Lu2Y2ScGe3 [R-3m]
functional: r²SCAN
shear modulus of elasticity: 62 GPa
Young's modulus: 147 GPa

kagome-staircase Co3V2O8
functional: r²SCAN+U
shear modulus of elasticity: 60 GPa
Young's modulus: 156 GPa

Cu3VTe2S2 [Cmm2]
functional: r²SCAN+rVV10
shear modulus of elasticity: 26 GPa
Young's modulus: 65 GPa

La10Ru7Rh3Si10 [#115]
functional: r²SCAN
shear modulus of elasticity: 43 GPa
Young's modulus: 108 GPa

hexagonal Li2O2 [P63/mmc]
functional: r²SCAN
shear modulus of elasticity: 58 GPa
Young's modulus: 140 GPa

SrLa3Al4O12 [#123]
functional: r²SCAN
shear modulus of elasticity: 114 GPa
Young's modulus: 287 GPa

anti-K2NiF4-type Ca4As2O
functional: r²SCAN
shear modulus of elasticity: 46 GPa
Young's modulus: 111 GPa

HfRuTe [#216]
functional: r²SCAN
shear modulus of elasticity: 67 GPa
Young's modulus: 175 GPa

Ba2CuO3 [#71]
functional: r²SCAN+U
shear modulus of elasticity: 41 GPa
Young's modulus: 107 GPa

Ag2Al2Te3S [#5]
functional: r²SCAN+rVV10
shear modulus of elasticity: 17 GPa
Young's modulus: 46 GPa

BiGaS3 [#6]
functional: r²SCAN+rVV10
shear modulus of elasticity: 17 GPa
Young's modulus: 43 GPa

ScTi5NbN7 [R-3m]
functional: PBEsol
shear modulus of elasticity: 198 GPa
Young's modulus: 485 GPa